DFT results

Task: estimate the DFT (r2SCAN) result for tetragonal Ti3Ni4Bi2Sb2 [I-42m].
Answer: maximum Pockels coefficient r_max 0.50 pm/V, maximum n³r 49.7 pm/V and largest n³r divided by the dielectric constant along the field 1.85 pm/V

Task: estimate the DFT (r2SCAN) result for calciotantite (CaTa4O11).
Answer: maximum Pockels coefficient r_max 0.66 pm/V, maximum n³r 6.86 pm/V and largest n³r divided by the dielectric constant along the field 0.22 pm/V

Q: What does DFT (r2SCAN) give for cubic Sr3GeO5 [P-43m]?
A: The maximum Pockels coefficient r_max is 4.01 pm/V, the maximum n³r is 23.1 pm/V, the largest n³r divided by the dielectric constant along the field is 2.20 pm/V and the n is 1.792.

Task: estimate the r2SCAN and r2SCAN+rVV10 result for rhombohedral Mg2TeS [R3m].
Answer: maximum Pockels coefficient r_max 0.79 pm/V, maximum n³r 7.61 pm/V and largest n³r divided by the dielectric constant along the field 1.08 pm/V

Q: What does DFT (r2SCAN) give for monoclinic BiSiF7 [P2_1]?
A: The maximum Pockels coefficient r_max is 2.11 pm/V, the maximum n³r is 7.92 pm/V and the largest n³r divided by the dielectric constant along the field is 0.72 pm/V.

Q: What does DFT (r2SCAN) give for orthorhombic Mg2ZnSeS2 [Cmc2_1]?
A: The maximum Pockels coefficient r_max is 0.38 pm/V, the maximum n³r is 3.56 pm/V and the largest n³r divided by the dielectric constant along the field is 0.50 pm/V.

Q: What does r2SCAN and r2SCAN+rVV10 give for Sn3As4 [P-43m]?
A: The maximum Pockels coefficient r_max is 5.06 pm/V, the maximum n³r is 298 pm/V, the largest n³r divided by the dielectric constant along the field is 17.3 pm/V and the n is 3.892.

Task: estimate the DFT (r2SCAN) result for hexagonal YGaO3 [P6_3cm].
Answer: maximum Pockels coefficient r_max 0.61 pm/V, maximum n³r 4.73 pm/V and largest n³r divided by the dielectric constant along the field 0.41 pm/V

Task: estimate the r2SCAN and r2SCAN+rVV10 result for Cs2S3 [Cmc21].
Answer: maximum Pockels coefficient r_max 9.13 pm/V, maximum n³r 64.0 pm/V and largest n³r divided by the dielectric constant along the field 9.86 pm/V

Task: estimate the DFT (r2SCAN) result for Ag4CdSi2S7 [Cc].
Answer: maximum Pockels coefficient r_max 2.84 pm/V, maximum n³r 42.5 pm/V and largest n³r divided by the dielectric constant along the field 4.50 pm/V

Task: estimate the DFT (r2SCAN) result for rhombohedral SrGa2As2O7 [R32].
Answer: maximum Pockels coefficient r_max 1.87 pm/V, maximum n³r 10.7 pm/V and largest n³r divided by the dielectric constant along the field 0.94 pm/V

Q: What does DFT (r2SCAN) give for SrAg2GeS4 [I222]?
A: The maximum Pockels coefficient r_max is 3.56 pm/V, the maximum n³r is 52.2 pm/V and the largest n³r divided by the dielectric constant along the field is 3.61 pm/V.

Q: What does DFT (r2SCAN) give for orthorhombic MgSiAsP [I2_12_12_1]?
A: The maximum Pockels coefficient r_max is 2.91 pm/V, the maximum n³r is 68.1 pm/V and the largest n³r divided by the dielectric constant along the field is 6.51 pm/V.

Task: estimate the DFT (r2SCAN) result for Sr7CaPd2O12 [R32].
Answer: maximum Pockels coefficient r_max 0.59 pm/V, maximum n³r 5.56 pm/V and largest n³r divided by the dielectric constant along the field 0.40 pm/V

Q: What does DFT (r2SCAN) give for monoclinic KNO2 [Cm]?
A: The maximum Pockels coefficient r_max is 2.22 pm/V, the maximum n³r is 7.48 pm/V and the largest n³r divided by the dielectric constant along the field is 1.81 pm/V.

Task: estimate the r2SCAN and r2SCAN+rVV10 result for tetragonal AuAl5Te8 [P-42m].
Answer: maximum Pockels coefficient r_max 3.73 pm/V, maximum n³r 84.1 pm/V and largest n³r divided by the dielectric constant along the field 7.94 pm/V

Task: estimate the DFT (r2SCAN) result for tetragonal CdSiN2 [I-42d].
Answer: maximum Pockels coefficient r_max 0.41 pm/V, maximum n³r 5.25 pm/V and largest n³r divided by the dielectric constant along the field 0.44 pm/V

Task: estimate the r2SCAN and r2SCAN+rVV10 result for orthorhombic BiO(IO3) [Pca2_1].
Answer: maximum Pockels coefficient r_max 8.05 pm/V, maximum n³r 105 pm/V and largest n³r divided by the dielectric constant along the field 3.07 pm/V

Task: estimate the DFT (r2SCAN) result for monoclinic Ga3SiCN3 [Pm].
Answer: maximum Pockels coefficient r_max 0.56 pm/V, maximum n³r 7.36 pm/V and largest n³r divided by the dielectric constant along the field 0.75 pm/V

Q: What does DFT (r2SCAN) give for hexagonal Ca4Mg3H14 [P-62m]?
A: The maximum Pockels coefficient r_max is 0.58 pm/V, the maximum n³r is 4.81 pm/V and the largest n³r divided by the dielectric constant along the field is 0.34 pm/V.

Task: estimate the DFT (r2SCAN) result for hexagonal RbSc(SeO3)2 [P6_3mc].
Answer: maximum Pockels coefficient r_max 1.01 pm/V, maximum n³r 5.13 pm/V and largest n³r divided by the dielectric constant along the field 0.73 pm/V

Task: estimate the DFT (r2SCAN) result for AgZn2InS4 [I-42m].
Answer: maximum Pockels coefficient r_max 2.89 pm/V, maximum n³r 42.4 pm/V and largest n³r divided by the dielectric constant along the field 4.64 pm/V

Task: estimate the DFT (r2SCAN) result for gugiaite (Ca2BeSi2O7).
Answer: maximum Pockels coefficient r_max 0.06 pm/V, maximum n³r 0.27 pm/V and largest n³r divided by the dielectric constant along the field 0.03 pm/V

Q: What does DFT (r2SCAN) give for Sr3La(CN2)2F5 [Cm]?
A: The maximum Pockels coefficient r_max is 4.68 pm/V, the maximum n³r is 23.8 pm/V and the largest n³r divided by the dielectric constant along the field is 2.19 pm/V.